{"formula": "ThNF", "sg": "R-3m, No. 166", "xc": "r2SCAN+rVV10", "bulk modulus [GPa]": 133}
{"formula": "body-centered cubic V", "case": "(411) face", "xc": "DFT (r2SCAN)", "surface formation energy [J/m^2]": 2.83, "measured": "V (bcc, Im-3m): mean surface energy = 2.5 J/m²"}
{"formula": "Na3AgY4CdF18", "sg": "P3, No. 143", "xc": "DFT (r2SCAN)", "density [g/cm³]": 4.97, "energy relative to competing phases [meV/atom]": 8, "cohesive energy [eV atom⁻¹]": 5.14}
{"formula": "GaAlS3", "sg": "P31c, No. 159", "xc": "DFT (r2SCAN)", "enthalpy of formation [eV atom⁻¹]": -1.02}
{"formula": "Ti3Si", "sg": "P6_3/mmc, No. 194", "xc": "DFT (r2SCAN)", "cell volume per atom [A^3/atom]": 15.4}
{"formula": "L12 PaIr3", "case": "(111) face", "xc": "DFT (r2SCAN)", "surface formation energy [J/m^2]": 2.30}
{"formula": "AuReO4", "sg": "Cmcm", "xc": "DFT (r2SCAN)", "net magnetic moment μ [μB/atom]": 0.00}
{"formula": "CsSiCl2F3", "sg": "C2, No. 5", "xc": "r2SCAN+rVV10", "density [g/cm³]": 3.14, "cohesive energy [eV atom⁻¹]": 4.30}